formula & case & functional & remark & result \\
\hline
Ge(100)-(2×1) with two H per dimer, one on each dimer atom & reaction Ge-H* + Si2H6 → Ge-SiH3* + SiH4, surface cell area 1.28 nm² & r2SCAN+rVV10 & not checked against measurements; other bonds change too & final-state energy with products adsorbed, relative to reactants at infinite separation -0.56 eV; overall reaction energy, separated reactants to separated products -0.42 eV; desorption energy of the gaseous by-product 0.15 eV \\
bare (100) face of TiN & MoCl5 adsorbed on a full inhibitor layer of octylphosphonic acid (bound by OctPO3H2 → PC8H18O3* + ½ H2; 5.0 per nm²), less one molecule per cell,, surface cell area 1.78 nm² & optB88-vdW//r2SCAN+rVV10 & not checked against measurements; the adsorbed precursor is ionized, so this holds only at about one per cell & E_ads of the molecule (negative = bound) -1.62 eV \\
amorphous HfO2 bearing 6.7 fluorine atoms per square nanometer & reaction HfCl4 → HfCl4* (between the inhibitors) at a full inhibitor layer of aniline (bound by aniline → aniline*; 3.3 per nm²), less one molecule per cell,, 1.19 nm² supercell, gas pressure 10 Pa & transition-state theory on rev-vdW-DF2//r2SCAN+rVV10 & not checked against measurements; a lower path may exist; from a constrained structure, not a true saddle; one patch of a glass that a learned potential made; the product can fall back, so it assumes a further step that takes 1 s; the slab has a lower form; the top may be a constrained point on the way into the layer; with estimated vibrations & log10 of the net rate per site in s⁻¹ at 150 °C, ignoring competing reactions 3.0; log10 of the net rate per site in s⁻¹ at 250 °C, ignoring competing reactions -0.1; log10 of the net rate per site in s⁻¹ at 350 °C, ignoring competing reactions -2.3 \\
bare Mo(110) & reaction ZnEt2 → ZnEt* + Et* (ZnEt2 = diethylzinc) at a full inhibitor layer of butanethiol (bound by BuSH → C4H9S* + ½ H2; 5.9 per nm²), 1.54 nm² cell & optB88-vdW//r2SCAN+rVV10 & not checked against measurements; from a constrained structure, not a true saddle; the inhibitors move aside, over an unknown barrier; the top may be a constrained point on the way into the layer & transition-state energy relative to the separated reactants 1.70 eV; ΔE‡ shift of the TS level by the inhibitor (inhibited − uninhibited, best site on each) 3.36 eV \\
a-SiO2 with an OH site density of 4.1 sites/nm² & reaction O-H* + CoCp(CO)2 → O-Co(CO)2* + CpH (CoCp(CO)2 = dicarbonyl(cyclopentadienyl)cobalt) at a full inhibitor layer of acetic acid (bound by AcOH + OH* → C2H3O2* + H2O; 3.4 per nm²), less one molecule per cell,, surface cell area 1.45 nm² & r2SCAN+rVV10 & one patch of a glass that a learned potential made; the slab has a lower form & net Bader charge of the reacting O atom at the TS -1.46 e; net Bader charge of the reacting H atom at the TS 0.41 e; net Bader charge of the reacting Co atom at the TS 0.83 e; net Bader charge of the reacting C atom at the TS -0.16 e \\
bare Ru(10-10) & reaction HfCl4 → HfCl3* + Cl* at a full inhibitor layer of aniline (bound by aniline → C6H6N* + ½ H2; 3.3 per nm²), 0.92 nm² cell, gas at 10 Pa & transition-state theory on r2SCAN+rVV10 & not checked against measurements; from a constrained structure, not a true saddle; may include the layer's own decomposition; r2SCAN+rVV10's magnetism here may be an artefact; with estimated vibrations & log10 of the frequency factor for reaction of the adsorbed molecule in s⁻¹ at 250 °C 13.1 \\
bare W(110) & reaction [C6H5N]H* + Ta(NtBu)(NMe2)3 → [C6H5N]Ta(NtBu)(NMe2)2* + HNMe2 (Ta(NtBu)(NMe2)3 = (tert-butylimido)tris(dimethylamido)tantalum) at a full inhibitor layer of aniline (bound by aniline → C6H6N* + ½ H2; 2.7 per nm²), 1.48 nm² cell & optB88-vdW//r2SCAN+rVV10 & not checked against measurements & transition-state energy relative to the separated reactants 0.16 eV; activation barrier relative to the adsorbed state 1.34 eV; final-state energy with products adsorbed, relative to reactants at infinite separation -0.66 eV; overall reaction energy, separated reactants to separated products -0.61 eV \\
a-MoO3 surface (4.1 OH nm⁻²) representing the native oxide of molybdenum & reaction C4H12NSi* + H2O → C4H13NOSi + H* at a full inhibitor layer of bis(dimethylamino)dimethylsilane (bound by SiMe2(NMe2)2 + H* → SiC4H12N* + C2H7N; 2.0 per nm²), 1.46 nm² supercell, gas pressure 10 Pa & transition-state theory on HSE06-D3(BJ)//r2SCAN+rVV10 & r2SCAN+rVV10 missed its lab check on layers' densities and losses; from a constrained structure, not a true saddle; one patch of a glass that a learned potential made; with estimated vibrations & log10 of the net rate per site in s⁻¹ at 150 °C, ignoring competing reactions -4.9; log10 of the net rate per site in s⁻¹ at 250 °C, ignoring competing reactions -2.7; log10 of the net rate per site in s⁻¹ at 350 °C, ignoring competing reactions -1.2; log10 of the net rate per site in s⁻¹ at 450 °C, ignoring competing reactions -0.1 \\